| Crystal | Space group | System | Theory | Result |
|---|---|---|---|---|
| Ca2WN2 | No. 12 | under biaxial strain of -1.5% in the (100) plane | GGA-PBE | V/N 16.4 Å³/atom |
| AgCu2In | No. 216 | at p = 6 GPa | MS2 | D(E) averaged from about 0.2 eV below to about 0.2 eV above EF 0.256 states/eV per atom; mean Fermi velocity ⟨vF⟩ 13.11 10⁵ m/s |
| Cd5S3Se2 | No. 8 | - | GGA-PBE | mh* (harmonic average over directions) 0.233 m0 |
| Zn2Hg2S3Se | No. 25 | +1.6% uniaxial deformation along [100] | GGA-PBE | unit cell dimension a 4.142 Å; cell length b 8.108 Å; cell length c 5.800 Å; mass per unit volume 6.028 g/cm3; average distance from each atom to its closest neighbor 2.452 Å; d_min(Se–first shell) 2.485 Å |
| Ga5P4As | Cm | - | PET-OMAD-S (machine-learned potential) | wavenumber of the lowest-lying optical phonon at the Brillouin zone centre (negative if imaginary) 72.59 cm^-1 |
| HfTi2VO8 | No. 6 | +1.6% uniaxial deformation along [100] | GGA-PBEsol | largest atomic spin magnetic moment 0.734 Bohr magnetons; ΔE vs. the undeformed cell 1.209 meV/atom; uniaxial stress (tension positive) 2.298 GPa |
| Hf3NbFe8 | No. 156 | in the ferromagnetic phase | DFT-LDA | net spin moment 0.88 μB per atom |
| titanium orthosilicate | No. 5 | under biaxial strain of +1.5% in the (100) plane | GGA-PBE | unit cell dimension a 9.165 Å; cell length b 5.367 Å; cell length c 9.429 Å; mass per unit volume 2.004 g/cm3; average distance from each atom to its closest neighbor 1.707 Å; d_min(Ti–first shell) 1.815 Å |